Simulation summary

We ran r2SCAN on monoclinic ordered Si3.5Ge2.5C [C2, No. 5] and found that its E_form is 0.10 eV per atom.
When In3Bi3Te2Se4 [P1] is calculated with r2SCAN, the E_form is -0.35 eV per atom.
When tetragonal Cl2Rb [I4/mmm, No. 139] is calculated with HSE06, the E_form is -1.40 eV per atom.
When monoclinic Ir5Mo [C2/m, No. 12] is calculated with rev-vdW-DF2 (remark: doubtful: it includes the strain energy of another functional's geometry), the E_form is -0.18 eV per atom.
When orthorhombic Cu2HgSe2SiTe2 [Fmm2, No. 42] is calculated with MS0 (remark: doubtful: it includes the strain energy of another functional's geometry), the E_form is -0.17 eV per atom.
When cubic AlCoRh2 [Fm-3m, No. 225] is calculated with OFR2 (remark: doubtful: it includes the strain energy of another functional's geometry), the E_form is -0.46 eV per atom.
When tetragonal CoRhTi4 [P4/mmm, No. 123] is calculated with r2SCAN, the E_form is -0.47 eV per atom.
We ran HSE06 on LiMgRh2Zn2 [P1] (remark: doubtful: it includes the strain energy of another functional's geometry) and found that its E_form is -0.44 eV per atom.
We ran SOGGA on orthorhombic LaNSeSr [Pca2_1, No. 29] (remark: doubtful: it includes the strain energy of another functional's geometry) and found that its E_form is -1.56 eV per atom.
When tetragonal CuPd12PtV2 [I4/mmm, No. 139] is calculated with r2SCAN+SOC (remark: doubtful: it includes the strain energy of another functional's geometry), the E_form is -0.17 eV per atom.
We ran optB86b-vdW on a 2D form of trigonal HfSTe [P3m1, No. 156] (1 ML) (remark: doubtful: it includes the strain energy of another functional's geometry) and found that its E_form is -1.18 eV per atom.
When tetragonal HfMoZnZr [P4mm, No. 99] is calculated with PBEsol, the E_form is -0.19 eV per atom.
When HfPdCuIn [F-43m] is calculated with TM (remark: doubtful: it includes the strain energy of another functional's geometry), the E_form is -0.47 eV per atom.
We ran PBEsol on monoclinic Ga2In2Mg7 [C2/m, No. 12] and found that its E_form is -0.08 eV per atom.
When rhombohedral Cu5NiPt2 [R3m, No. 160] is calculated with PET-OMat-S (machine-learned potential), the E_form is -0.04 eV per atom.
We ran r2SCAN on rhombohedral Co4Cu [R-3m, No. 166] and found that its E_form is 0.03 eV per atom.